| Crystal | Symmetry | Case | Functional | Remark | Result | experimental value |
|---|---|---|---|---|---|---|
| Cd$_{3}$SeTe$_{2}$ | Imm2 | under biaxial strain of -0.75% in the (010) plane | r2SCAN+rVV10 | - | directional harmonic mean hole mass ⟨1/m$_{h}$*⟩⁻¹ 0.211 m_0; strain energy per atom 0.925 meV/atom; average in-plane normal stress (+ tensile, − compressive) -0.517 GPa | - |
| PtK$_{2}$C$_{2}$ | P$\bar{3}$m1 | - | PW91+SOC | doubtful | directional harmonic mean hole mass ⟨1/m$_{h}$*⟩⁻¹ 0.476 m_0 | - |
| ordered Na$_{0.25}$Li$_{0.75}$H$_{2}$N | C2 | 3 GPa | DFT (r2SCAN) | doubtful | directional harmonic mean hole mass ⟨1/m$_{h}$*⟩⁻¹ 3.176 m_0 | - |
| ordered Na$_{2}$AuSb$_{0.5}$As$_{0.5}$ | Amm2 | under biaxial strain of +1.5% in the (100) plane | GLLB-SC | - | directional harmonic mean hole mass ⟨1/m$_{h}$*⟩⁻¹ 0.583 m_0 | - |
| HfPtS2Se2 | - | sheet, +1.6% biaxial strain in its plane | DFT (r2SCAN) | doubtful | directional harmonic mean hole mass ⟨1/m$_{h}$*⟩⁻¹ 0.400 m_0 | - |
| ZrSi$_{4}$C$_{5}$ | R3m | - | DFT (PBE) | - | directional harmonic mean hole mass ⟨1/m$_{h}$*⟩⁻¹ 0.363 m_0 | - |
| gallium telluride (GaTe) | - | isolated sheet, under an in-plane biaxial strain of -1% | DFT (PBEsol) | - | directional harmonic mean hole mass ⟨1/m$_{h}$*⟩⁻¹ 0.323 m_0; strain energy per atom 1.649 meV/atom; average in-plane stress (tensile positive) -0.576 N/m | - |
| ScInO$_{3}$ | C2/m | - | DFT (PBEsol) | - | directional harmonic mean hole mass ⟨1/m$_{h}$*⟩⁻¹ 2.671 m_0 | - |
| B3P2As | I-4m2 | +0.5% uniaxial strain along [100] | DFT-LDA | - | directional harmonic mean hole mass ⟨1/m$_{h}$*⟩⁻¹ 0.268 m_0; strain energy per atom 0.324 meV/atom; uniaxial stress (tension positive) 1.811 GPa | - |
| W2MoS3Se3 | - | sheet | GFN1-xTB (tight binding) | - | directional harmonic mean hole mass ⟨1/m$_{h}$*⟩⁻¹ 0.891 m_0 | - |
| ordered Cd$_{0.5}$Zn$_{0.5}$Al$_{2}$O$_{4}$ | F$\bar{4}$3m | - | DFT (PBEsol) | doubtful | directional harmonic mean hole mass ⟨1/m$_{h}$*⟩⁻¹ 0.882 m_0 | - |
| CuThKS$_{3}$ | Cmcm | - | DFT (PBEsol) | doubtful | directional harmonic mean hole mass ⟨1/m$_{h}$*⟩⁻¹ 0.930 m_0 | - |
| ordered In$_{0.5}$Ga$_{1.5}$O$_{3}$ | R3 | - | DFT-LDA | doubtful | directional harmonic mean hole mass ⟨1/m$_{h}$*⟩⁻¹ 1.481 m_0 | - |
| Sn$_{3}$S$_{4}$Se$_{2}$ | Cm | under biaxial strain of -1.5% in the (001) plane | PBE+D3(BJ) | - | directional harmonic mean hole mass ⟨1/m$_{h}$*⟩⁻¹ 0.718 m_0; strain energy per atom 4.737 meV/atom; average in-plane normal stress (+ tensile, − compressive) -2.161 GPa | - |
| NaLaHfZrO6 | F-43m | on the lattice of NaLaHfTiO6 | DFT (PBE) | doubtful | directional harmonic mean hole mass ⟨1/m$_{h}$*⟩⁻¹ 1.431 m_0 | - |
| Cu2InGaO4 | Pnnm | - | BLYP | doubtful: the gap is so narrow that the bands may be inverted | directional harmonic mean hole mass ⟨1/m$_{h}$*⟩⁻¹ 3.522 m_0 | - |
| BaPbTi2O6 | Pmm2 | on the lattice of BaPbZr2O6 | MS2 | - | directional harmonic mean hole mass ⟨1/m$_{h}$*⟩⁻¹ 1.278 m_0 | - |
| MoMgCd$_{2}$O$_{6}$ | I4/m | - | DFT-LDA | doubtful | directional harmonic mean hole mass ⟨1/m$_{h}$*⟩⁻¹ 3.874 m_0 | - |
| 10H-SiC | P3m1 | +3.6% uniaxial strain along [1-100] | DFT (PBE) | - | directional harmonic mean hole mass ⟨1/m$_{h}$*⟩⁻¹ 0.660 m_0; strain energy per atom 18.70 meV/atom; uniaxial stress (tension positive) 15.73 GPa | unstrained SiC (α, P63mc): hole mass = 1 m_e (weighted average) |
| ordered Sn$_{0.5}$Ge$_{0.5}$S | R3m | - | vdW-DF-cx | - | directional harmonic mean hole mass ⟨1/m$_{h}$*⟩⁻¹ 0.187 m_0 | - |
| elpasolite cesium silver bismuth bromide | - | -1.5% strain applied along the [111] axis | DFT (PBEsol) | - | directional harmonic mean hole mass ⟨1/m$_{h}$*⟩⁻¹ 0.345 m_0; strain energy per atom 0.510 meV/atom; uniaxial stress (tension positive) -0.302 GPa | - |
| yavapaiite-type SnBaP$_{2}$O$_{8}$ | - | -3% strain applied along the [010] axis | vdW-DF-C09 | doubtful | directional harmonic mean hole mass ⟨1/m$_{h}$*⟩⁻¹ 1.868 m_0 | - |
| InGa2Al3Sb6 | P31m | - | DFT (PBE) | doubtful: the gap is so narrow that the bands may be inverted | directional harmonic mean hole mass ⟨1/m$_{h}$*⟩⁻¹ 0.071 m_0 | - |
| RbGeBrI$_{2}$ | Cm | - | DFT (PBE) | - | directional harmonic mean hole mass ⟨1/m$_{h}$*⟩⁻¹ 0.336 m_0 | - |
| ordered In$_{0.25}$Ga$_{0.5}$Al$_{0.25}$As | Cm | +0.75% strain applied along the [001] axis | TASK | - | directional harmonic mean hole mass ⟨1/m$_{h}$*⟩⁻¹ 0.193 m_0 | - |
| theta-alumina | - | under biaxial strain of +1.6% in the (001) plane | DFT (PBEsol) | doubtful | directional harmonic mean hole mass ⟨1/m$_{h}$*⟩⁻¹ 4.371 m_0 | - |
| ordered In$_{0.5}$GaAl$_{0.5}$O$_{3}$ | R3 | - | revPBE+D3(BJ) | - | directional harmonic mean hole mass ⟨1/m$_{h}$*⟩⁻¹ 1.696 m_0 | - |
| ordered Sn$_{0.25}$Ge$_{0.25}$Si$_{0.5}$O$_{2}$ | Pm | 7.5 GPa | PBE+D3(BJ) | - | directional harmonic mean hole mass ⟨1/m$_{h}$*⟩⁻¹ 1.513 m_0 | - |
| ZB indium phosphide | - | (001) biaxial strain, ε$_{∥}$ = +2%, ε$_{⊥}$ = 0 | SCAN | - | directional harmonic mean hole mass ⟨1/m$_{h}$*⟩⁻¹ 0.094 m_0 | unstrained InP (zincblende, F-43m): hole mass = 0.6 m_e |
| SrKCO$_{3}$F | P$\bar{6}$m2 | +3% strain applied along the [0001] axis | PBE+D3(BJ)-ATM | doubtful | directional harmonic mean hole mass ⟨1/m$_{h}$*⟩⁻¹ 1.902 m_0 | - |
| WTiO$_{5}$ | I4mm | keeping the SnWO$_{5}$ lattice | DFT (PBE) | doubtful | directional harmonic mean hole mass ⟨1/m$_{h}$*⟩⁻¹ 1.552 m_0 | - |
| LiAsF6 | R-3 | - | DFT (r2SCAN) | doubtful | directional harmonic mean hole mass ⟨1/m$_{h}$*⟩⁻¹ 7.753 m_0 | - |